First-principles data

* hydroxylated monoclinic HfO₂(1̄11) surface (2.3 terminal OH/nm², 2.3 bridging OH/nm²), surface Hf atom (bonded to 6 O, and to Cl of the adsorbate; 1.8 Å below the adsorbate-free surface's top heavy atom; one of 2 alike) beside intact adsorbed GaCl3, 0.76 nm⁻² coverage: r²SCAN+rVV10 minimum Hf–O bond length 2.03 angstrom, largest bonded Hf–O distance 2.27 angstrom, substrate–adsorbate bond distance d(Hf–Cl) 2.77 angstrom